Computed values

At the harmonic transition-state theory on rev-vdW-DF2 level, the reaction Rh(EtCp)(cod)* → Rh(cyclo[CH2CH2CHCHCH2CHCHCH])(EtCp)* + H* on Rh(111) precovered with 10.2 H per nm² (1.57 nm² cell, cod: 1,5-cyclooctadiene) (remark: this method missed its lab check on clean surfaces' barriers; any barrier to entering the layer is left out; may be too fast, as any rise to the separated fragments isn't counted) shows a log10(reaction probability per collision from the gas) at 300 °C, site blocking by the layer ignored of 0.0.
At the RPBE level, a 3-atom Sb cluster on bare NiAl(110) (unreacted with the surface) (remark: the same calculation in r2SCAN+rVV10 missed its lab check) shows a flat-lying to heaped or upright conversion energy of 1.50 eV.
According to LAK ΔSCF on r2SCAN geometries, an O atom (of a hydroxyl; neighbours Ga at 1.83 Å (which has 4 O), Ga at 1.92 Å (5 O); H at 1.013 Å; 1.01 Å from the defect) at interstitial H (charge +1; as a hydroxyl; nearest metals Zn at 2.5 Å, Ga at 2.5 Å, Ga at 2.5 Å, Ga at 2.6 Å and Zn at 2.8 Å) in amorphous Ga-Zn oxide (Ga:Zn = 1:1) (remark: a learned potential made the glass; includes a lasting rearrangement of the glass; without the cell's charged background, about 0.2 eV higher per unit of positive charge) has an O 1s binding energy relative to the average for oxygen in the defect-free film of 1.37 eV.
According to HSE06 on r2SCAN geometries, a Zn atom (bonded to 4 O and 1 H; to 4 O without the defect; 1.87 Å from the defect) at an O vacancy with one H 2.4 Å away (charge -1; as H on metal; the missing O was bonded to 2 In and 2 Zn; the metals nearest to the vacant site are In at 1.8 Å, Zn at 2.2 Å, In at 2.4 Å, Zn at 2.4 Å and Zn at 3.5 Å) in indium zinc oxide (amorphous, 1 In per 2 Zn) (remark: such values missed their lab check; a learned potential made the glass; it may ionize in a larger cell; metals trap two of the electrons, and in HSE06 such forms are almost never as stable as charge +1) has a ⁶⁷Zn quadrupolar coupling constant C_Q of -18.2 MHz.